trigonal TiSn2SiO8 [P3m1, no. 156] / GGA-PBEsol (remark: doubtful) / hole mass (harmonic mean over directions) 3.106 m_e
InGaSe2, freestanding sheet / PBE+rVV10L / hole mass (harmonic mean over directions) 2.703 m_e
orthorhombic Pb4HfZrTi2O12 [Imm2, no. 44] / revPBE / hole mass (harmonic mean over directions) 0.600 m_e
trigonal Pb3Hf2TiO9 [P3m1, no. 156] / PBE+U (remark: doubtful) / hole mass (harmonic mean over directions) 0.669 m_e
monoclinic Sb2AsPO10 [C2, no. 5] / GGA-PBE / hole mass (harmonic mean over directions) 2.365 m_e / energy of mixing from SbPO5 and SbAsO5 in the C2/c structure 7.593 meV/atom
monoclinic In6Te2SeS3 [Cm, no. 8] / r2SCAN+D4 / hole mass (harmonic mean over directions) 0.300 m_e / energy of mixing from In2SeS and In2TeS in the R3m structure -1.500 meV/atom
3R-MoS2 [R3m, no. 160], freestanding sheet, 1L / PBE+D3(BJ) / hole mass (harmonic mean over directions) 0.584 m_e
monoclinic WMoS2Se2 [Pm, no. 6], freestanding sheet, 2L / PBE+D3(BJ) / hole mass (harmonic mean over directions) 1.124 m_e
monoclinic LuTaO4 [P2/c, no. 13] / GGA-PBE (remark: doubtful) / hole mass (harmonic mean over directions) 2.109 m_e
cubic BaPbLaPO6 [F-43m, no. 216] / revPBE (remark: doubtful) / hole mass (harmonic mean over directions) 1.986 m_e
monoclinic Ga2Al4P3Sb3 [Pm, no. 6] / PBE+D3(BJ) / hole mass (harmonic mean over directions) 0.199 m_e
orthorhombic Mg6Zn2Te7Se [Imm2, no. 44] / GGA-PBEsol / hole mass (harmonic mean over directions) 0.471 m_e
monoclinic P2Se3 [C2/m, no. 12] / PBEsol+D3(BJ) (remark: doubtful: the gap is so narrow that the bands may be inverted) / hole mass (harmonic mean over directions) 0.179 m_e
NaBiCl4 [C2/m] / r²SCAN (remark: doubtful) / hole mass (harmonic mean over directions) 2.181 m_e
monoclinic Al3Ga3P2As3Sb [Cm, no. 8] / SCAN / hole mass (harmonic mean over directions) 0.232 m_e
Zn3Cd2S3Se2 [Cm] / revPBE+D3(BJ) / hole mass (harmonic mean over directions) 0.284 m_e
monoclinic SnSiO4 [C2, no. 5] / r²SCAN / hole mass (harmonic mean over directions) 2.370 m_e
monoclinic La2YScO6 [Cm, no. 8] / LDA (remark: doubtful) / hole mass (harmonic mean over directions) 2.309 m_e
orthorhombic MgCl2 [Pmma, no. 51], freestanding sheet, 2L / rev-vdW-DF2 / hole mass (harmonic mean over directions) 1.101 m_e
tetragonal PtZnO2 [P4/nmm, no. 129], freestanding sheet, 3L / LDA / hole mass (harmonic mean over directions) 1.392 m_e
Ga2SeS [C2/m], sheet, 1 layer / r2SCAN+rVV10 / hole mass (harmonic mean over directions) 3.145 m_e
monoclinic Cd5HgS3TeSe2 [Pm, no. 6] / revPBE+D3(BJ) / hole mass (harmonic mean over directions) 0.198 m_e / energy of mixing from Cd5HgS3Te3 and Cd5HgS3Se3 in the Pm structure 0.086 meV/atom
Zn2Cd6S3Se5 [Cm] / GGA-PBE / hole mass (harmonic mean over directions) 0.262 m_e
monoclinic WMoS2Te2 [Cm, no. 8] / r2SCAN+D3(BJ) / hole mass (harmonic mean over directions) 1.339 m_e